Calculated properties

Crystal	Symmetry	System	Method	Remark	Result	expt.
GaAl₂Sb₃	Imm2, No. 44	(010) slab, 13.1 Å film	LAK	-	electron affinity (EA) 3.93 eV	-
TaTiAl₆	P6̄m2, No. 187	neutral Ti on the Al site (TiAl) (site 1 of 2), 24-atom cell	PBEsol	-	mean radial displacement of the defect's first coordination shell (positive outward) -0.005 Å; greatest distance moved by any host atom 0.113 Å	-
half-Heusler MgCuBi	-	(110) slab, 11.2 Å film	PBEsol	-	electron work function 4.11 eV	-
Pb₂ZnO₃	P4mm, No. 99	Al at the Zn position (AlZn) (site 1 of 2), 1 in 4	r²SCAN	doubtful: it includes the strain energy of another functional's geometry	substitution energy -1.63 eV	-
GaIn₂PAs₂	I4̄m2, No. 119	(100) slab, 4.2 Å film	PBE	-	electron affinity (EA) 3.82 eV	-
wurtzite aluminum antimonide	-	(112̄0) slab, 6.5 Å film	r²SCAN	-	IP 5.31 eV	AlSb (F-43m): ionisation energy 5.2 eV
orthorhombic lanthanum tantalate	-	(010) slab, 7.3 Å film	HSE06@PBE	-	IP 7.59 eV	-
Al6AsP2Sb3	P31m	-	PBEsol	-	mean atomic volume 25.0 A^3/atom	-
Ti₃Sn	Cmcm, No. 63	(001) slab, 9.4 Å film	PBEsol	-	surface formation energy 1.75 J m⁻²	-
ZrMoSe₂Te₂	Pm, No. 6	neutral Se vacancy (VSe) (site 2 of 2), 24-atom cell	r2SCAN+rVV10	-	density of states within about 0.4 eV of the Fermi energy 0.500 states/eV per atom	-
ordered NiGe₀.₅Si₀.₅	Pmc2₁, No. 26	-	SevenNet-l3i5 (machine-learned potential)	without LO-TO splitting	ω_max(Γ) 347 cm-1	-
ordered Ta₀.₇₅Nb₀.₂₅Se₂	P6̄m2, No. 187	neutral Ta vacancy (VTa) (site 2 of 2), 36-atom cell, from the pure elements	PBE+D3(BJ)	-	defect formation enthalpy ΔHf 4.33 eV	-
PtSeTe	P3m1, No. 156	(112̄0) slab, 7.8 Å film	PBEsol	-	surface formation energy 1.00 J m⁻²	-
Pt2Mo-type VNi₂	-	(001) slab, 7.5 Å film	LDA	-	density of states within about 0.2 eV of the Fermi energy 1.418 states/eV per atom	-
ZrFe₆Si₃Ge₃	P3m1, No. 156	-	MACE-MPA-0 (machine-learned potential)	not the ground state	bulk modulus 152 GPa	-
ordered In₀.₂₅Ga₀.₇₅S	-	two-dimensional crystal	PBE	-	mixing enthalpy ΔH_mix with respect to GaS and InS in the same 2D structure 15.36 meV/atom	-